DFT results

[r²SCAN+rVV10] vacuum-separated HfO2 (101) slab containing 7 cation planes and constructed from the non-centrosymmetric orthorhombic structure (space group Pca2_1), bare slab, polar direction along c (remark: not checked against measurements; it may have no barrier to the lower form; only metastable): mean cation Bader charge in cation layer 7 (counted from the polarization's positive face) = 2.59 e
[r²SCAN+rVV10] slab model of the monoclinic Hf0.5Zr0.5O2 (011) surface (P21/c, free-standing, 8 cation layers), Hf and Zr ordered on alternate planes, bare slab biaxially strained by +1.5% (remark: not checked against measurements): mean cation Bader charge in cation layer 7 (counted from the face with the higher vacuum level) = 2.65 e, mean cation Bader charge in cation layer 8 (counted from the face with the higher vacuum level) = 2.60 e
[r²SCAN+rVV10] vacuum-separated ZrO2 (101) slab containing 8 cation planes and constructed from the non-centrosymmetric orthorhombic structure (space group Pca2_1), polar axis [001], 3 added O (peroxo) per side per 37 Å² cell (remark: not checked against measurements): mean cation Bader charge in cation layer 7 (counted from the polarization's positive face) = 2.65 e, mean cation Bader charge in cation layer 8 (counted from the polarization's positive face) = 2.64 e